Computed values

* tetragonal BaScAu2 intermetallic in P4/mmm, tetragonal: PET-OMat-S (machine-learned potential) mean atomic volume 25.3 Å^3/atom